DFT results

Q: What does HSE06 on r2SCAN geometries give for a Ga atom (bonded to 4 O; 3.78 Å from the defect) at an O vacancy with one H 2.8 Å away (charge -1; as H on metal; the missing O was bonded to 2 Ga and 1 Zn; the metals nearest to the vacant site are Ga at 1.5 Å, Zn at 1.9 Å, Ga at 2.1 Å, Zn at 3.3 Å and Ga at 3.4 Å) in amorphous gallium-zinc oxide (1:1 Ga:Zn) (remark: such values missed their lab check; a learned potential made the glass; metals trap two of the electrons)?
A: The ⁷¹Ga C_Q is 13.3 MHz.

Q: What does PBEsol on HSE06 geometries give for Ta replacing Sn next to Al replacing Sn in cassiterite (SnO2) (charge +1, spin 1/2, about Cs symmetry, nucleus: Sn with 6 O at 2.01 to 2.21 Å, 2.21 Å from the atom with the most spin)?
A: The site spin magnetisation (Voronoi-cell integration) is -0.005 electrons.